DFT results

Calculations on monoclinic Cs3KAg2P2 (space group Pm, monoclinic) with DSH+SOC yield a calculated VBM–CBM gap of 2.04 eV. With PET-OMAD-S (machine-learned potential), we obtain for cubic TiOsIrIn (space group F-43m, cubic) (remark: without LO-TO splitting) a highest-frequency Γ mode without LO–TO splitting of 216 cm^-1.